Calculated properties

Within rev-vdW-DF2, MoHCp2 adsorbed on Si-terminated hexagonal MoSi2(10-11) (remark: the surface itself rearranges) is found to have a d(Mo_ads–Si_surf), shortest of 2.60 angstrom, a d<sub>min</sub>(Mo_ads-Mo_surf) of 3.32 angstrom, a d(C_ads–Mo_surf), shortest of 2.24 angstrom, a d(C_ads–Si_surf), shortest of 1.92 angstrom, a d(H_ads–Si_surf), shortest of 1.65 angstrom and a max. C-C bond length (adsorbate) of 1.52 angstrom.
Mo(CH3C(CH2)(CH3)N)((CH3)3CN) adsorbed on Si-terminated Mo3Si(110) was studied in rev-vdW-DF2, where its d(Mo_ads–Si_surf), shortest equals 2.50 angstrom, its d<sub>min</sub>(Mo_ads-Mo_surf) equals 2.75 angstrom, its d(C_ads–Si_surf), shortest equals 1.98 angstrom, its d(C_ads–Mo_surf), shortest equals 2.54 angstrom, its d(H_ads–Mo_surf), shortest equals 2.04 angstrom and its d(N_ads–Si_surf), shortest equals 1.84 angstrom.
MoO on Si-precovered Mo(321) (16.2 Si/nm²) (supercell area of 1.11 nm²) was studied in rev-vdW-DF2, where its d(Mo_ads–Si_surf), shortest equals 2.46 angstrom, its d<sub>min</sub>(Mo_ads-Mo_surf) equals 3.25 angstrom, its d(O_ads–Si_surf), shortest equals 1.67 angstrom and its internal Mo-O bond length of the adsorbate equals 1.97 angstrom.
Mo((CH3)3CN)2(N(CH3)2)2 adsorbed on Si-terminated Mo5Si3(110) was studied in rev-vdW-DF2 (remark: some starts fell apart, so it may be short-lived), where its d(Mo_ads–Si_surf), shortest equals 2.60 angstrom, its d(N_ads–Si_surf), shortest equals 1.94 angstrom, its max. C-C bond length (adsorbate) equals 1.54 angstrom, its longest Mo-N bond length in the adsorbate equals 2.27 angstrom and its longest C-N bond length in the adsorbate equals 1.49 angstrom.